{"formula": "Pt₆Cu₅In", "sg": "P2/m, monoclinic", "xc": "r²SCAN", "ΔHf [eV atom⁻¹]": -0.25}
{"formula": "Ta₄Ni₉Cu₃", "sg": "Pmm2, orthorhombic", "xc": "r²SCAN", "ΔHf [eV atom⁻¹]": -0.24}
{"formula": "BaRhSb", "sg": "P2₁/c, monoclinic", "xc": "r2SCAN+rVV10", "ΔHf [eV atom⁻¹]": -0.91}
{"formula": "CsTcF₅", "sg": "Imma, orthorhombic", "xc": "r²SCAN", "ΔHf [eV atom⁻¹]": -2.69}
{"formula": "Ba2Ag4Sn3Bi", "sg": "P-4m2", "xc": "r²SCAN", "ΔHf [eV atom⁻¹]": -0.41}
{"formula": "Sr₂Pd(OH)₈", "sg": "P2₁/c, monoclinic", "xc": "r²SCAN", "ΔHf [eV atom⁻¹]": -1.49}
{"formula": "K2AgAsI6", "sg": "R3", "xc": "r2SCAN+rVV10", "ΔHf [eV atom⁻¹]": -0.77}
{"formula": "CsSrCdF₆", "sg": "Imma, orthorhombic", "xc": "r²SCAN", "ΔHf [eV atom⁻¹]": -2.87}
{"formula": "Y₂Rh₅ZnGe₂", "sg": "P4/mbm, tetragonal", "xc": "r²SCAN", "ΔHf [eV atom⁻¹]": -0.79}
{"formula": "Eu₃ReO₆(BO₃)", "sg": "P6₃, hexagonal", "xc": "r²SCAN", "ΔHf [eV atom⁻¹]": -2.81}
{"formula": "Cs₃TlMg₂I₈", "sg": "P3̄m1, trigonal", "xc": "r2SCAN+rVV10", "ΔHf [eV atom⁻¹]": -1.35}
{"formula": "TiVW₁₄", "sg": "Cmmm, orthorhombic", "xc": "r²SCAN", "ΔHf [eV atom⁻¹]": -0.05}
{"formula": "TiWMn₂", "sg": "P4/mmm, tetragonal", "xc": "r²SCAN", "ΔHf [eV atom⁻¹]": -0.05}
{"formula": "Fe₂Ga", "sg": "P6̄2m, hexagonal", "xc": "r²SCAN", "ΔHf [eV atom⁻¹]": -0.05}
{"formula": "BeGa₂I₄", "sg": "Cm, monoclinic", "xc": "r2SCAN+rVV10", "ΔHf [eV atom⁻¹]": -0.39}
{"formula": "CaBeO₂", "sg": "P3₁21, trigonal", "xc": "r²SCAN", "ΔHf [eV atom⁻¹]": -3.06}